MnPt6Cu [P4/mmm]
functional: r2SCAN
DOS at the Fermi level: 0.81 per eV per atom

Rh2Ir9Pt [P4/mmm]
functional: r2SCAN
DOS at the Fermi level: 1.07 per eV per atom

LaY2Mg [P4mm]
functional: r2SCAN
DOS at the Fermi level: 0.79 per eV per atom

Mn3Cr3Te8 [R-3m]
functional: r2SCAN+rVV10
DOS at the Fermi level: 0.21 per eV per atom